{"formula": "NpB2C", "sg": "R-3m", "xc": "DFT-PBEsol", "net spin moment [μB per atom]": 0.77}
{"formula": "BaSrCa2As2O", "sg": "I4mm", "xc": "SevenNet-l3i5 (machine-learned potential)", "volume [Å³ per atom]": 26.2}
{"formula": "GeSiO4", "sg": "Cmmm", "xc": "DFT-PBEsol", "G_VRH [GPa]": 166.5, "E_VRH [GPa]": 412.2, "Poisson's ratio (Voigt–Reuss–Hill average)": 0.238, "longitudinal sound velocity vl (polycrystalline) [km s⁻¹]": 9.563, "transverse wave speed cT in a polycrystalline solid [km s⁻¹]": 5.610}
{"formula": "CuAgB2Se4", "sg": "I-4", "case": "+0.5% (001) biaxial strain", "xc": "WC", "computed min. direct gap [eV]": 1.631}
{"formula": "LuBiO4", "sg": "P2_1/c", "xc": "r2SCAN-L", "remark": "doubtful", "directional harmonic mean hole mass ⟨1/mh*⟩⁻¹ [m_e]": 3.460}
{"formula": "TiV3C3", "sg": "R3m", "case": "-1.5% biaxial strain in the (0001) plane", "xc": "r2SCAN+rVV10", "DOS near EF (about ±0.2 eV) [states/eV per atom]": 0.654}
{"formula": "YIn4", "sg": "P2_1/m", "xc": "hybrid DFT (HSE06)", "ΔHf [eV/atom]": -0.36}
{"formula": "Zn2OCl2", "sg": "Fddd", "case": "+1% uniaxial strain parallel to [001]", "xc": "hybrid DFT (HSE06)", "computed energy band gap [eV]": 3.88}
{"formula": "C7H3F2As", "sg": "P2_1/m", "case": "at a pressure of 2 GPa", "xc": "TASK", "computed energy band gap [eV]": 2.56}
{"formula": "Hg2ZnSe3", "sg": "P-3m1", "xc": "DFT-PBEsol", "computed energy band gap [eV]": 0.00}
{"formula": "NiAs-type scandium monotelluride", "case": "-2.4% strain along the [11-20] axis, no transverse cell relaxation", "xc": "MS2", "DOS near EF (about ±0.2 eV) [states/eV per atom]": 0.741, "strain energy per atom [meV atom⁻¹]": 5.329, "uniaxial tensile stress (negative in compression) [GPa]": -2.385}
{"formula": "Mg3CdN2O", "sg": "P4/mmm", "xc": "DFT (r2SCAN)", "bulk modulus B0 [GPa]": 123}